compound & space group & method & heat of formation [eV/atom] \\
\hline
Bi6As10O23 & P1 & r²SCAN+rVV10 & -1.31 \\
thallium indium aluminum sulfide Tl$_4$In$_3$AlS$_8$ & P4/nbm & r²SCAN+rVV10 & -0.76 \\
In5Zr8N11 & R-3m & r2SCAN & -1.35 \\
Hf16Ni31HgAl16 & I-4m2 & LDA & -0.64 \\